{"compound": "Mo₂C (dimolybdenum carbide)", "space_group": "No. 60", "system": "+3% biaxial strain in the (001) plane", "method": "GGA-PBE", "average DOS within approximately ±0.4 eV of the Fermi level [states/eV per atom]": 0.621, "energy relative to the unstrained structure [meV per atom]": 33.15, "average in-plane normal stress (+ tensile, − compressive) [GPa]": 13.85}
{"compound": "β-lithium aluminide", "space_group": "No. 227", "method": "PBEsol+D3(BJ)", "remark": "without LO-TO splitting", "highest-frequency Γ mode without LO–TO splitting [cm^-1]": 394}
{"compound": "HfSiC2", "space_group": "P63mc", "method": "GGA-PBEsol", "remark": "doubtful", "average electronic part of the relative permittivity": 12.93, "polarization-averaged long-wavelength refractive index": 3.596}
{"compound": "Pb₆O", "space_group": "No. 163", "system": "-3% biaxial strain in the (0001) plane", "method": "GGA-PBE", "cell volume per atom [Å3/atom]": 28}
{"compound": "ordered Sn₀.₅Ge₀.₅O", "space_group": "No. 129", "method": "optB88-vdW", "calculated electronic band gap [eV]": 1.3}
{"compound": "NiHf₃Si₄", "space_group": "No. 6", "method": "MACE-MPA-0 (machine-learned potential)", "lowest zone-centre optic mode frequency (negative when imaginary) [cm^-1]": 86.06}
{"compound": "Na2La2Si3O10", "space_group": "I4/mmm", "system": "-1.6% biaxial strain in the (001) plane", "method": "r²SCAN", "out-of-plane strain normal to (001) [%]": 1.401}
{"compound": "Ca₂RuO₄ (dicalcium ruthenate)", "space_group": "No. 64", "system": "+1% biaxial strain in the (001) plane", "method": "GGA-PBEsol", "total magnetic moment per atom [μB/atom]": 0.2}